cubic BN (F-43m) doped with C on 3.12% of the N sites (2.7×10²¹ cm⁻³), periodic array of neutral dopants, at the undoped r2SCAN lattice, site symmetry -43m, no spin-orbit coupling
functional: LAK on r2SCAN geometries
remark: the same calculation in HSE06 missed its lab check; another form is close in energy, and other methods may prefer it
hole optical mass: 0.774 m_e
bare plasma energy: 2.18 eV

C-doped GaSb (F-43m, 5.5×10²⁰ cm⁻³, 3.12% of Sb sites substituted), periodic array of neutral dopants, at the undoped r2SCAN+rVV10 lattice, no spin-orbit coupling
functional: LAK on r2SCAN geometries
remark: the same calculation in HSE06 missed its lab check
hole optical mass: 0.335 m_e
bare plasma energy: 1.50 eV

Zn-doped GaP (F-43m, 7.7×10²⁰ cm⁻³, 3.12% of Ga sites substituted), periodic array of neutral dopants, at the undoped r2SCAN lattice, no spin-orbit coupling
functional: r²SCAN
remark: the same calculation in HSE06 missed its lab check
hole optical mass: 0.462 m_e
bare plasma energy: 1.52 eV

2H-MoTe2 (P63/mmc) with Nb on 2% of the Mo sites (2.6×10²⁰ cm⁻³), bulk layered crystal, periodic array of neutral dopants, at the undoped r2SCAN+rVV10 lattice, no spin-orbit coupling
functional: r2SCAN on r2SCAN+rVV10 geometries
remark: the same calculation in HSE06 missed its lab check; the sampled k-points may miss some valleys
hole optical mass: 1.37 m_e
bare plasma energy: 0.512 eV